First-principles data

When the (010) surface of CsGaCl3 [P-1] (6.6 Å film) is calculated with r2SCAN meta-GGA, the calculated band gap is 4.47 eV. When monoclinic Ge5Si [No. 12] is calculated with HSE06 hybrid DFT, the calculated band gap is 0.91 eV. We ran HSE06 hybrid DFT on cubic ZrCd3(111) surface [No. 221] (12.5 Å film) and found that its calculated band gap is 0.00 eV. We ran HSE06 hybrid DFT on orthorhombic ZrPdIn2(001) surface [No. 63] (6.9 Å film) and found that its calculated band gap is 0.00 eV. We ran HSE12s+SOC on a (11-20)-oriented film of Y4C2Te (about 7 Å thick (on the ordered crystal's own axes), with S for the outermost Te) and found that its calculated band gap is 0.00 eV. When Ga2S5 [C2/m] is calculated with revM06, the calculated band gap is 3.61 eV. When ilmenite-type zinc metagermanate is calculated with optB88-vdW, the calculated band gap is 1.98 eV. We ran HSE06 hybrid DFT on monoclinic Ni3Sn2Sb2(010) surface [No. 8] (6.0 Å film) and found that its calculated band gap is 0.00 eV.